Simulation summary

Within rev-vdW-DF2, a cluster of 2 Mo atoms on the 2×1-reconstructed Si(100) surface with one F adsorbed on each dimer atom (lowest-energy configuration found, surface reaction allowed) (remark: the same calculation in r2SCAN+rVV10 missed its lab check; an atom lies within the surface; includes the cost of raising sunken adatoms to the surface; it reacts with the surface, and a lower structure may well be missing) is found to have a per-atom dissociation energy of the supported cluster into isolated adatoms of 0.81 eV.
a 3-atom ruthenium cluster adsorbed on the hydrogen-passivated Si₀.₅Ge₀.₅(100)-(2×1) surface (one H on every dimer atom) (lowest-energy configuration found, surface reaction allowed) was studied in DFT (PBEsol) (remark: the same calculation in r2SCAN+rVV10 missed its lab check; an atom lies within the surface; may include a change of the surface itself; it reacts with the surface, and a lower structure may well be missing), where its per-atom dissociation energy of the supported cluster into isolated adatoms equals 1.05 eV.
Within r2SCAN+rVV10, a 5-atom Ni cluster on TiN(111) terminated by a complete O layer at the positions of the next N layer (putative global minimum, unreacted with the surface) (remark: this method missed its lab check; an idealized termination) is found to have a per-atom dissociation energy of the supported cluster into isolated adatoms of 0.62 eV, a binding energy of one atom to the rest of the adsorbed cluster, relative to an isolated adatom (positive if bound) of 0.88 eV, a per-atom energy with the bulk metal as zero of 1.72 eV and an E_bind per atom, free-atom reference (positive = stable) of 3.13 eV.
a 2-atom Ni cluster on bare NiSi(010), in the setting Pnma, whose b is the shortest axis (lowest-energy configuration found, surface reaction allowed) was studied in r2SCAN+rVV10 (remark: this method missed its lab check; may include a change of the surface itself; it reacts with the surface, and a lower structure may well be missing; the thin slab distorts; the surface is metastable, as it has a lower form), where its per-atom dissociation energy of the supported cluster into isolated adatoms equals -0.05 eV, its per-atom energy with the bulk metal as zero equals -0.50 eV and its E_bind per atom, free-atom reference (positive = stable) equals 5.35 eV.
Within rev-vdW-DF2, a 5-atom Au cluster on bare GaN(10-10) (lowest form found, unreacted with the surface) (remark: the same calculation in r2SCAN+rVV10 missed its lab check; a larger cell may hold a lower, longer shape) is found to have a per-atom dissociation energy of the supported cluster into isolated adatoms of 0.76 eV, a binding energy of one atom to the rest of the adsorbed cluster, relative to an isolated adatom (positive if bound) of 0.82 eV, a per-atom energy with the bulk metal as zero of 0.61 eV, an E_bind per atom, free-atom reference (positive = stable) of 2.76 eV and an energy to split into supported clusters of 3 and 2 atoms of 0.72 eV.
Within rev-vdW-DF2, W4 adsorbed on NH₂-terminated α-cristobalite SiO₂(101) with 4.9 groups per nm² (putative global minimum, unreacted with the surface) (remark: the same calculation in r2SCAN+rVV10 missed its lab check; may include a change of the surface itself; rests on an intact structure that is metastable against reacting with the surface; the surface is metastable, as it has a lower form; the flat form isn't level) is found to have a per-atom dissociation energy of the supported cluster into isolated adatoms of 3.61 eV, a binding energy of one atom to the rest of the adsorbed cluster, relative to an isolated adatom (positive if bound) of 5.03 eV, a per-atom energy with the bulk metal as zero of 3.89 eV, an E_bind per atom, free-atom reference (positive = stable) of 4.84 eV and an energy to split into supported clusters of 2 and 2 atoms of 5.20 eV.
Within DFT (PBEsol), monolayer WSe₂ with an adsorbed Zn_6 cluster (putative global minimum, unreacted with the surface) (remark: the same calculation in r2SCAN+rVV10 missed its lab check; a larger cell may hold a lower, longer shape) is found to have a per-atom dissociation energy of the supported cluster into isolated adatoms of 0.42 eV, a binding energy of one atom to the rest of the adsorbed cluster, relative to an isolated adatom (positive if bound) of 0.77 eV, a per-atom energy with the bulk metal as zero of 1.02 eV, an E_bind per atom, free-atom reference (positive = stable) of 0.56 eV, an energy to split into supported clusters of 4 and 2 atoms of 0.91 eV and an energy to split into supported clusters of 3 and 3 atoms of 0.84 eV.
Co3 cluster on Ag(111) (putative global minimum, unreacted with the surface) was studied in r2SCAN+rVV10 (remark: this method missed its lab check), where its per-atom dissociation energy of the supported cluster into isolated adatoms equals 0.46 eV, its binding energy of one atom to the rest of the adsorbed cluster, relative to an isolated adatom (positive if bound) equals 0.93 eV and its E_bind per atom, free-atom reference (positive = stable) equals 3.06 eV.
Within r2SCAN+rVV10, the clean distorted cubic TaN(100) surface with an adsorbed Mo_3 cluster (putative global minimum, unreacted with the surface) (remark: this method missed its lab check; rests on an intact structure that is metastable against reacting with the surface; the slab's magnetism may be an artefact; a soft, vacancy-free slab, unlike the real crystal) is found to have a per-atom dissociation energy of the supported cluster into isolated adatoms of 1.03 eV, a per-atom energy with the bulk metal as zero of 2.12 eV and an E_bind per atom, free-atom reference (positive = stable) of 3.86 eV.
Within r2SCAN+rVV10, Mn5 cluster on Cu(111) (putative global minimum, unreacted with the surface) (remark: this method missed its lab check) is found to have a per-atom dissociation energy of the supported cluster into isolated adatoms of 0.21 eV, a binding energy of one atom to the rest of the adsorbed cluster, relative to an isolated adatom (positive if bound) of 0.42 eV, an E_bind per atom, free-atom reference (positive = stable) of 2.91 eV and an energy to split into supported clusters of 3 and 2 atoms of 0.67 eV.
a 3-atom Ir cluster on the β-Si₃N₄(101̄0) surface terminated by 4.5 NH₂ and 4.5 NH per nm² (putative global minimum, unreacted with the surface) was studied in DFT (PBEsol) (remark: the same calculation in r2SCAN+rVV10 missed its lab check; an atom lies within the surface; may include a change of the surface itself; rests on an intact structure that is metastable against reacting with the surface), where its per-atom dissociation energy of the supported cluster into isolated adatoms equals 1.42 eV and its binding energy of one atom to the rest of the adsorbed cluster, relative to an isolated adatom (positive if bound) equals 2.86 eV.
Pt_4 cluster on the clean AlN(101̄0) surface (putative global minimum, unreacted with the surface) was studied in rev-vdW-DF2 (remark: the same calculation in r2SCAN+rVV10 missed its lab check; a larger cell may hold a lower, longer shape), where its per-atom dissociation energy of the supported cluster into isolated adatoms equals 0.65 eV, its binding energy of one atom to the rest of the adsorbed cluster, relative to an isolated adatom (positive if bound) equals 1.18 eV, its per-atom energy with the bulk metal as zero equals 1.04 eV and its energy to split into supported clusters of 2 and 2 atoms equals 1.79 eV.
Within r2SCAN+rVV10, Cu_2 cluster on the clean RuO₂(110) surface (putative global minimum, unreacted with the surface) (remark: this method missed its lab check; the slab's magnetism may be an artefact) is found to have a per-atom dissociation energy of the supported cluster into isolated adatoms of 0.76 eV, a binding energy of one atom to the rest of the adsorbed cluster, relative to an isolated adatom (positive if bound) of 1.52 eV, a per-atom energy with the bulk metal as zero of 0.92 eV and an E_bind per atom, free-atom reference (positive = stable) of 3.22 eV.
Within r2SCAN+rVV10, a 4-atom aluminum cluster supported on bare β-Mo₂N(001) (putative global minimum, unreacted with the surface) (remark: this method missed its lab check; the slab's magnetism may be an artefact) is found to have a per-atom dissociation energy of the supported cluster into isolated adatoms of 0.22 eV, a binding energy of one atom to the rest of the adsorbed cluster, relative to an isolated adatom (positive if bound) of 0.25 eV, a per-atom energy with the bulk metal as zero of -0.55 eV, an E_bind per atom, free-atom reference (positive = stable) of 4.29 eV and an energy to split into supported clusters of 2 and 2 atoms of 0.60 eV.
Within r2SCAN+rVV10, Au_6 cluster on the clean m-HfO₂(1̄11) surface (putative global minimum, unreacted with the surface) (remark: this method missed its lab check; rests on an intact structure that is metastable against reacting with the surface) is found to have a per-atom dissociation energy of the supported cluster into isolated adatoms of 1.27 eV, a binding energy of one atom to the rest of the adsorbed cluster, relative to an isolated adatom (positive if bound) of 2.02 eV, a per-atom energy with the bulk metal as zero of 1.06 eV, an E_bind per atom, free-atom reference (positive = stable) of 2.76 eV, an energy to split into supported clusters of 4 and 2 atoms of 0.78 eV and an energy to split into supported clusters of 3 and 3 atoms of 2.21 eV.
Within r2SCAN+rVV10, a supported Ta_5 cluster on hydroxylated α-Al₂O₃(0001) at a bridging-OH density of 15.3 nm⁻² (putative global minimum, unreacted with the surface) (remark: this method missed its lab check; rests on an intact structure that is metastable against reacting with the surface) is found to have a per-atom dissociation energy of the supported cluster into isolated adatoms of 3.56 eV, a binding energy of one atom to the rest of the adsorbed cluster, relative to an isolated adatom (positive if bound) of 5.18 eV, a per-atom energy with the bulk metal as zero of 3.25 eV, an E_bind per atom, free-atom reference (positive = stable) of 5.06 eV and an energy to split into supported clusters of 3 and 2 atoms of 6.92 eV.
Within r2SCAN+rVV10, a 6-atom Au cluster on a free monolayer of MoS2, with one top S in 16 missing (lowest form found, unreacted with the surface) (remark: this method missed its lab check; each separated part has a vacancy of its own) is found to have a per-atom dissociation energy of the supported cluster into isolated adatoms of -0.53 eV, a binding energy of one atom to the rest of the adsorbed cluster, relative to an isolated adatom (positive if bound) of -0.93 eV, an energy to split into supported clusters of 4 and 2 atoms of -0.16 eV and an energy to split into supported clusters of 3 and 3 atoms of -0.42 eV.
a 3-atom Ni cluster on monolayer h-BN (lowest form found, unreacted with the surface) was studied in DFT (PBEsol) (remark: the same calculation in r2SCAN+rVV10 missed its lab check), where its per-atom dissociation energy of the supported cluster into isolated adatoms equals 1.20 eV, its binding energy of one atom to the rest of the adsorbed cluster, relative to an isolated adatom (positive if bound) equals 2.38 eV, its per-atom energy with the bulk metal as zero equals 2.73 eV and its E_bind per atom, free-atom reference (positive = stable) equals 2.73 eV.
Within DFT (PBEsol), W3 cluster on Ta(110) (putative global minimum, unreacted with the surface) (remark: the same calculation in r2SCAN+rVV10 missed its lab check) is found to have a per-atom dissociation energy of the supported cluster into isolated adatoms of 0.51 eV, a binding energy of one atom to the rest of the adsorbed cluster, relative to an isolated adatom (positive if bound) of 0.96 eV, a per-atom energy with the bulk metal as zero of 1.40 eV and an E_bind per atom, free-atom reference (positive = stable) of 7.75 eV.
Within r2SCAN+rVV10, a 5-atom Mo cluster on Ti(0001) (lowest form found, unreacted with the surface) (remark: this method missed its lab check; the slab's magnetism may be an artefact) is found to have a per-atom dissociation energy of the supported cluster into isolated adatoms of 0.79 eV, a per-atom energy with the bulk metal as zero of 1.15 eV and an E_bind per atom, free-atom reference (positive = stable) of 4.84 eV.
Within rev-vdW-DF2, a cluster of 4 Rh atoms on the clean rutile TiO₂(110) surface (putative global minimum, unreacted with the surface) (remark: the same calculation in r2SCAN+rVV10 missed its lab check; depends on the slab's thickness) is found to have a per-atom dissociation energy of the supported cluster into isolated adatoms of 1.12 eV, a binding energy of one atom to the rest of the adsorbed cluster, relative to an isolated adatom (positive if bound) of 1.94 eV, a per-atom energy with the bulk metal as zero of 2.15 eV, an E_bind per atom, free-atom reference (positive = stable) of 3.96 eV and an energy to split into supported clusters of 2 and 2 atoms of 1.65 eV.
In_3 cluster on the clean MgO(100) surface (putative global minimum, unreacted with the surface) was studied in rev-vdW-DF2 (remark: the same calculation in r2SCAN+rVV10 missed its lab check), where its per-atom dissociation energy of the supported cluster into isolated adatoms equals 0.75 eV, its binding energy of one atom to the rest of the adsorbed cluster, relative to an isolated adatom (positive if bound) equals 1.07 eV and its E_bind per atom, free-atom reference (positive = stable) equals 1.46 eV.
Within r2SCAN+rVV10, a 2-atom Co cluster on Rh(111) (lowest form found, unreacted with the surface) (remark: this method missed its lab check; the slab's magnetism may be an artefact) is found to have a per-atom dissociation energy of the supported cluster into isolated adatoms of 0.13 eV, a binding energy of one atom to the rest of the adsorbed cluster, relative to an isolated adatom (positive if bound) of 0.27 eV and an E_bind per atom, free-atom reference (positive = stable) of 3.95 eV.
Within r2SCAN+rVV10, 6-atom Al cluster on clean Ge(100), p(2×2) asymmetric-dimer reconstruction (putative global minimum, unreacted with the surface) (remark: this method missed its lab check; may include a change of the surface itself; a larger cell may hold a lower, longer shape; the flat form isn't level) is found to have a per-atom dissociation energy of the supported cluster into isolated adatoms of 0.47 eV, a per-atom energy with the bulk metal as zero of 0.27 eV, an E_bind per atom, free-atom reference (positive = stable) of 3.47 eV, an energy to split into supported clusters of 4 and 2 atoms of -0.36 eV and an energy to split into supported clusters of 3 and 3 atoms of -0.69 eV.
Within r2SCAN+rVV10, Mo4 cluster on Ru(0001) (putative global minimum, unreacted with the surface) (remark: this method missed its lab check) is found to have a per-atom dissociation energy of the supported cluster into isolated adatoms of -0.01 eV, a binding energy of one atom to the rest of the adsorbed cluster, relative to an isolated adatom (positive if bound) of 0.02 eV, a per-atom energy with the bulk metal as zero of 0.95 eV, an E_bind per atom, free-atom reference (positive = stable) of 5.04 eV and an energy to split into supported clusters of 2 and 2 atoms of 0.38 eV.
Mo4 cluster on Al(111) (putative global minimum, unreacted with the surface) was studied in RPBE (remark: the same calculation in r2SCAN+rVV10 missed its lab check; rests on an intact structure that is metastable against reacting with the surface), where its per-atom dissociation energy of the supported cluster into isolated adatoms equals 1.31 eV, its binding energy of one atom to the rest of the adsorbed cluster, relative to an isolated adatom (positive if bound) equals 1.58 eV, its per-atom energy with the bulk metal as zero equals 1.69 eV, its E_bind per atom, free-atom reference (positive = stable) equals 3.97 eV and its energy to split into supported clusters of 2 and 2 atoms equals 1.63 eV.
Within r2SCAN+rVV10, Ru_5 cluster on the clean TaC(100) surface (putative global minimum, unreacted with the surface) (remark: this method missed its lab check) is found to have a per-atom dissociation energy of the supported cluster into isolated adatoms of 0.83 eV, a binding energy of one atom to the rest of the adsorbed cluster, relative to an isolated adatom (positive if bound) of 1.21 eV, a per-atom energy with the bulk metal as zero of 1.23 eV, an E_bind per atom, free-atom reference (positive = stable) of 5.44 eV and an energy to split into supported clusters of 3 and 2 atoms of 1.11 eV.